1. InGaZnO4 quenched into the amorphous state at 3 K ps⁻¹, O atom (bonded to 1 In and 2 Ga at 1.86 to 2.10 Å), defect-free, quenched sample 7: HSE06 on r²SCAN geometries (remark: such values missed their lab check; a learned potential made the glass) ¹⁷O quadrupolar coupling constant C_Q 4.98 MHz